Crystal & Case & Functional & Remark & Result \\
\hline
amorphous InGaZnO₄ & O atom (bonded to 2 In, 1 Ga and 1 Zn; 2.92 Å from the defect) at an O vacancy holding one H (charge +1; as H on metal; the missing O was bonded to 3 In and 1 Ga; nearest metals Ga at 1.9 Å, In at 2.2 Å, In at 2.4 Å, In at 2.6 Å and Ga at 3.6 Å) & DFT-r2SCAN & such values missed their lab check; a learned potential made the glass; the sign means little, as η is near 1 & C_Q (e²qQ/h) of ¹⁷O -1.12 MHz; electric-field-gradient (EFG) asymmetry η 0.99 \\
amorphous In-Ga-Zn oxide (In:Ga:Zn = 2:1:1) & O atom (bonded to 3 In and 1 Ga at 1.92 to 2.45 Å), defect-free, quenched sample 3 & LAK on r2SCAN geometries & such values missed their lab check; a learned potential made the glass & C_Q (e²qQ/h) of ¹⁷O 1.80 MHz \\
amorphous In-Ga-Zn oxide (In:Ga:Zn = 3:1:2) & O atom (bonded to 3 In and 1 Zn; 3.09 Å from the defect) at interstitial H (charge -1; as H on metal; nearest metals Zn at 1.6 Å, Zn at 1.7 Å, Ga at 3.1 Å, In at 3.3 Å and In at 3.3 Å) & LAK on r2SCAN geometries & such values missed their lab check; a learned potential made the glass; usually not the lowest form at this charge & C_Q (e²qQ/h) of ¹⁷O -1.28 MHz \\
amorphous 4:2:3 indium-gallium-zinc oxide & O atom (bonded to 2 In and 1 Zn at 1.87 to 2.13 Å), undefected host, quenched structure no. 5 & DFT-r2SCAN & such values missed their lab check; a learned potential made the glass & C_Q (e²qQ/h) of ¹⁷O 4.15 MHz; electric-field-gradient (EFG) asymmetry η 0.40 \\
amorphous 3:1:1 indium-gallium-zinc oxide & O atom (bonded to 3 In and 1 Zn at 2.09 to 2.23 Å), undefected host, quenched structure no. 4 & r2SCAN with semicore states & such values missed their lab check; a learned potential made the glass & C_Q (e²qQ/h) of ¹⁷O 3.81 MHz \\
a-GaZnO (Ga:Zn = 2:1) & O atom (of a hydroxyl; neighbours Ga at 1.86 Å (which has 4 O), Zn at 1.93 Å (4 O); H at 1.001 Å; 1.0 Å from the defect) at interstitial H (charge +1; as a hydroxyl; nearest metals Zn at 2.3 Å, Ga at 2.4 Å, Zn at 2.6 Å, Zn at 2.8 Å and Ga at 3.1 Å) & HSE06 on r2SCAN geometries & such values missed their lab check; a learned potential made the glass & C_Q (e²qQ/h) of ¹⁷O 6.05 MHz; electric-field-gradient (EFG) asymmetry η 0.57 \\
amorphous 5:1:6 indium-gallium-zinc oxide & O atom (bonded to 2 In and 2 Zn at 1.92 to 2.25 Å), undefected host, quenched structure no. 1 & HSE06 on r2SCAN geometries & such values missed their lab check; a learned potential made the glass; the sign means little, as η is near 1 & C_Q (e²qQ/h) of ¹⁷O 1.96 MHz \\
a-InZnO (In:Zn = 1:1) & O atom (bonded to 3 In and 1 Zn; 3.35 Å from the defect) at interstitial H (charge +1; as a hydroxyl; nearest metals Zn at 2.4 Å, Zn at 2.6 Å, In at 2.6 Å, In at 2.8 Å and In at 3.0 Å) & HSE06 on r2SCAN geometries & such values missed their lab check; a learned potential made the glass & C_Q (e²qQ/h) of ¹⁷O -1.35 MHz \\
a-InGaO (In:Ga = 1:5) & O atom (bonded to 1 In and 2 Ga; to 1 In and 3 Ga without the defect; 2.78 Å from the defect) at an O vacancy (charge 0; the missing O was bonded to 2 In and 2 Ga; nearest metals In at 2.0 Å, In at 2.0 Å, Ga at 2.1 Å, Ga at 2.5 Å and Ga at 3.1 Å) & DFT-r2SCAN & such values missed their lab check; a learned potential made the glass & C_Q (e²qQ/h) of ¹⁷O 4.02 MHz; electric-field-gradient (EFG) asymmetry η 0.82 \\
amorphous In-Ga oxide (In:Ga = 1:1) & O atom (bonded to 2 In and 1 Ga; 3.34 Å from the defect) at an O vacancy holding one H (charge +1; as H on metal; the missing O was bonded to 3 In; nearest metals In at 2.0 Å, In at 2.1 Å, In at 2.5 Å, Ga at 3.2 Å and In at 3.5 Å) & DFT-r2SCAN & such values missed their lab check; a learned potential made the glass & C_Q (e²qQ/h) of ¹⁷O 3.52 MHz; electric-field-gradient (EFG) asymmetry η 0.27 \\
a-InZnO (In:Zn = 1:2) & O atom (bonded to 4 In; 3.19 Å from the defect) at an O vacancy (charge 0; the missing O was bonded to 3 In and 1 Zn; nearest metals In at 1.2 Å, Zn at 2.1 Å, In at 2.3 Å, In at 3.1 Å and In at 3.2 Å) & LAK on r2SCAN geometries & such values missed their lab check; a learned potential made the glass; the structure isn't a minimum in HSE06 & C_Q (e²qQ/h) of ¹⁷O 4.31 MHz \\
amorphous 1:3:6 indium-gallium-zinc oxide & O atom (bonded to 1 Ga and 3 Zn; 3.13 Å from the defect) at an O vacancy holding one H (charge -1; as H on metal; the missing O was bonded to 1 Ga and 3 Zn; nearest metals Ga at 1.8 Å, Zn at 1.9 Å, Zn at 2.2 Å, Zn at 2.6 Å and Zn at 3.3 Å) & HSE06 on r2SCAN geometries & such values missed their lab check; a learned potential made the glass; metals trap two of the electrons, and in HSE06 such forms are almost never as stable as charge +1 & C_Q (e²qQ/h) of ¹⁷O 3.59 MHz \\